{"compound": "monoclinic hafnia", "system": "complex formed by a W dopant on a Hf site and a Sn dopant on a Hf site, charge +1, spin 1/2, about C1 symmetry, nucleus: Hf with 7 O at 2.04 to 2.29 Å, 3.42 Å from the atom with the most spin", "method": "hybrid DFT (HSE06)", "remark": "hardly checked against measurements for such a metal; the isotropic part lacks core polarization", "smallest-magnitude principal value of the ¹⁷⁷Hf hyperfine tensor [MHz]": 5.11, "¹⁷⁷Hf A-tensor eigenvalue of intermediate magnitude [MHz]": 5.71, "¹⁷⁷Hf A-tensor eigenvalue of largest magnitude [MHz]": 7.15}